Calculated properties

HSE06 hybrid DFT run on ferroelectric orthorhombic HfO2, hafnium–oxygen divacancy (remark: v_Hf–v_O(-4) may not be converged) finished: total magnetisation (charge state -4) = 0 μ_B